Calculated properties

Calculations on the recoil ejection of SiF from the surface of (101) surface of α-cristobalite (SiO2) with 4.9 F nm⁻² (one run with SiF recoiling as a unit at an initial 24.24 eV along the outward normal, bound to the surface by 3 Si–O bonds, its Si starting 1.45 Å below the uppermost atom, 1.63 nm² supercell at 0 K) with r2SCAN molecular dynamics yield a force pulling the SiF back (at 5.45 fs) of 10.07 eV/Å, a force pulling the SiF back (at 11.11 fs) of 12.26 eV/Å, a force pulling the SiF back (at 18.4 fs) of 7.62 eV/Å, a force pulling the SiF back (at 26.95 fs) of 4.49 eV/Å, a force pulling the SiF back (at 37.5 fs) of 2.39 eV/Å and a force pulling the SiF back (at 48.12 fs) of 1.95 eV/Å.
With r2SCAN + a wind-force scattering model, we obtain for the exchange of a solute Ga atom with a neighboring Ag vacancy in Ag (Fm-3m, no. 225) (jump vector (0, 0.5, 0.5) in fractional coordinates, jump length 2.9 Å) (remark: this method missed its lab check) an electron-wind coefficient K, the wind's effective charge times the resistivity (negative if pushed along the electron flow) (current along the jump) of -349 μΩ cm.
Calculations on a metal with a share of the trapped electrons at interstitial H (charge -1; with two electrons trapped on metals) in underdense amorphous InGaZnO4 of density 5.24 g/cm³ with LAK ΔSCF on r2SCAN geometries (remark: not checked against measurements; a learned potential made the glass; without the cell's charged background, about 0.2 eV higher per unit of positive charge; some sites may ionize in a larger cell; most sites include a lasting rearrangement of the glass; most sites are probably less stable than at charge +1) yield a core-level Zn 2p binding-energy shift (relative to its element's mean in the defect-free film, mean over 4 sites where that is Zn) of 0.09 eV, a core-level Zn 2p binding-energy shift (relative to its element's mean in the defect-free film, lowest of 4 sites where that is Zn) of -0.21 eV and a core-level Zn 2p binding-energy shift (relative to its element's mean in the defect-free film, highest of 4 sites where that is Zn) of 0.61 eV.
Calculations on a Cl atom (in Cl2MoO; bonded to Mo, and to Ru of the surface) of the adsorbed product of the step MoO2Cl2 → MoOCl2* + O* on clean Ru(0001) (adsorbate coverage of 0.99 per nm²) with PBEsol ΔSCF on r2SCAN+rVV10 geometries (remark: its lab check passed, but had no case like this; the product may have lower forms) yield a core-level Cl 2p3/2 binding energy (from the Fermi level, calibrated to one measured line) of 198.92 eV.
Calculations on substitutional N on the O site in wurtzite ZnO (P63mc, no. 186) (charge +2, spin 1/2, about Cs symmetry, nucleus: Zn with 3 O at 1.95 to 1.96 Å and 1 N at 2.13 Å, 2.13 Å from the atom with the most spin, mean of 2 alike) with PBEsol on HSE06 geometries (remark: this charge is never the stable one; the isotropic part lacks core polarization) yield an isotropic ⁶⁷Zn hyperfine coupling a of 29.0 MHz and an axial ⁶⁷Zn hyperfine coupling b (A∥ = a + 2b) of 5.26 MHz.
Calculations on the reaction Cu(hfac)2* → Cu(CF3C(O)CC(CF3)O)(hfac)* + H* on Al-terminated θ-CuAl2(001) precovered with 3.8 C2H5 per nm² (1.83 nm² cell, hfac: hexafluoroacetylacetonate) with RPBE//rev-vdW-DF2 (remark: the barrier may be too high, as the path starts above the reactants' lowest state; the layer rearranges into a higher form than its reference, and a lower one may exist) yield an energy of the transition state relative to the gas-phase reactant of 3.14 eV.
Calculations on the gas-phase dissociative ionization e⁻ + BMe(OiPr) → B(OiPr) + CH3⁺ + 2 e⁻ with PBE0-D3(BJ)//ωB97X-D3(BJ) (remark: not checked against measurements) yield a thermochemical threshold energy at 0 K of 12.60 eV.
Calculations on Si substituting for Al at the Σ3 (112)[1-10] symmetric tilt grain boundary in NiAl with the CsCl structure (area per solute atom of 0.80 nm²) with RPBE (remark: not checked against measurements) yield a segregation energy from a substitutional site in bulk NiAl (negative if bound) (most stable site) of -0.11 eV.
With rev-vdW-DF2, we obtain for the reaction AlI* → Al* + I* on Mo(321) (remark: this method missed its lab check) an activation barrier from the adsorbed reactant of 0.06 eV and an energy of the transition state relative to the gas-phase reactant of -4.03 eV.
Calculations on substitutional Ti on the Hf site in monoclinic HfO2 (P21/c, no. 14) (charge +1, spin 1/2, about C1 symmetry, nucleus: O with 3 Hf at 2.03 to 2.18 Å, 2.76 Å from the atom with the most spin) with PBEsol on HSE06 geometries (remark: the sign means little, as η is near 1) yield a quadrupole coupling eQVzz/h of ¹⁷O of -1.22 MHz.
Calculations on an In atom (bonded to 5 O; 3.89 Å from the defect) at an O vacancy holding one H (charge -1; as H on metal; the missing O was bonded to 2 In and 2 Ga; nearest metals Ga at 2.0 Å, In at 2.1 Å, In at 2.2 Å, Ga at 2.2 Å and In at 3.5 Å) in amorphous phase of In-Ga-Zn-O with 3:2:1 cation stoichiometry with LAK on r2SCAN geometries (remark: such values missed their lab check, which had only other elements; a learned potential made the glass; metals trap two of the electrons, and in HSE06 such forms are almost never as stable as charge +1) yield a quadrupole coupling C_Q of ¹¹⁵In of 288 MHz.
With r2SCAN+rVV10, we obtain for the reaction CH3(g) + H* → CH4(g) (abstraction by a radical) at a surface Si atom on 4H-polytype SiC(0001) covered by H (0.98 nm² supercell) a Bader charge of the reacting Si atom at the transition state of 2.70 e, a Bader charge of the reacting H atom at the transition state of -0.51 e and a Bader charge of the reacting C atom at the transition state of -0.11 e.
Calculations on an isolated pair of neutral Fe and Os atoms (lowest electronic state found, spin-unrestricted) with scalar-relativistic r2SCAN yield a net number of unpaired spins (0.7 Å apart) of 4, a net number of unpaired spins (0.8 Å apart) of 4, a net number of unpaired spins (0.9 Å apart) of 4, a net number of unpaired spins (1 Å apart) of 4, a net number of unpaired spins (1.1 Å apart) of 2 and a net number of unpaired spins (1.2 Å apart) of 2.
With HISS, we obtain for a H interstitial defect in zinc-blende Si0.5Ge0.5 (atomically ordered alloy, net magnetization 0 μB/cell (q = +1), 1 μB/cell (q = 0), metastable structure at q = 0) (remark: one charge is never the lowest (negative U); this method missed its lab check) a transition level above valence band (+1/0) of 1.06 eV and a transition level below conduction band (+1/0) of 0.29 eV.
With optB88-vdW//r2SCAN+rVV10, we obtain for the reaction Ru(tmm)(CO)3 → Ru(tmm)(CO)2* + CO (Ru(tmm)(CO)3 = tricarbonyl(trimethylenemethane)ruthenium) at a full inhibitor layer of acetylacetone (enol) (bound by Hacac + OH* → C5H7O2* + H2O; 3.6 per nm²), less one molecule per cell, on amorphous Al2O3 surface with an OH density of 7.2 nm⁻² (surface cell area 1.11 nm²) (remark: not checked against measurements; one patch of a glass that a learned potential made; the slab has a lower form) a reaction energy (from the separated reactants to the adsorbed products) of 1.28 eV and a reaction energy (from the separated reactants to the separated products) of 1.41 eV.
Calculations on Cu on Ga's site in wurtzite GaN (P63mc) (charge +1, spin 3/2, about C3v symmetry, nucleus: Ga with 4 N at 1.94 to 1.96 Å, 6.37 Å from the atom with the most spin, mean of 6 alike) with r2SCAN on HSE06 geometries (remark: the sign means little, as η is near 1) yield a quadrupole coupling eQVzz/h of ⁶⁹Ga of 2.19 MHz.
Calculations on a Ga atom (neighbours O at 1.79, 1.84, 1.87 and 1.87 Å; nearest metal Ga at 2.75 Å; 2.57 Å from the defect) at interstitial H (charge 0; as unbonded H; nearest metals Ga at 2.6 Å, Ga at 2.9 Å, Ga at 2.9 Å, Ga at 2.9 Å and Ga at 3.0 Å) in Ga2O3 (amorphous) with r2SCAN (remark: a learned potential made the glass; the structure isn't a minimum in HSE06; this method's Ga and In couplings were 30 to 70% too small in two measured radicals; the isotropic part lacks core polarization; this form is never the stable one in HSE06) yield an isotropic ⁶⁹Ga hyperfine coupling of -40.9 MHz, a principal ⁶⁹Ga hyperfine value (smallest in size) of -39.0 MHz, a principal ⁶⁹Ga hyperfine value (middle in size) of -41.3 MHz and a principal ⁶⁹Ga hyperfine value (largest in size) of -42.4 MHz.
With PBEsol, we obtain for a monolayer of GeS isostructural with SnS (-2% zigzag strain, transverse lattice parameter fixed, optimized from a polar starting geometry) (remark: not checked against measurements) a lattice constant along the armchair axis of 4.031 Å, a lattice constant along the zigzag axis of 3.661 Å, a thickness between its outer atomic planes of 2.44 Å, a polar displacement of the metals along the armchair axis of 0.339 Å, an in-plane 2D polarization of 383 pC/m and an effective charge of a metal atom over its polar displacement of 5.2 e.
With r2SCAN+rVV10, we obtain for the reaction Si-H* + TaCl5 → Si-TaCl4* + HCl (ligand exchange on a hydrogen-ended surface) on hydrogen-passivated Si(100)-2×1 surface with one H bonded to each dimer Si atom (cell area 1.18 nm²) (remark: not checked against measurements) an activation barrier (from the adsorbed state) of 1.36 eV, a transition-state energy (relative to the separated reactants) of 0.59 eV, a reverse barrier (from the adsorbed products) of 0.20 eV and an overall barrier (largest rise from any state to a later one, desorption included) of 1.36 eV.
Calculations on SnP (I4mm) ((001) top surface, current along [100], single crystal with fully diffuse surfaces) with r2SCAN + a Boltzmann size-effect model (remark: not checked against measurements; its bulk resistivity comes from a calculation that missed its lab check) yield a square-wire resistivity at 295 K (5 nm wide) of 23.6 μΩ cm, a square-wire resistivity at 295 K (10 nm wide) of 14.7 μΩ cm and a square-wire resistivity at 295 K (20 nm wide) of 10.2 μΩ cm.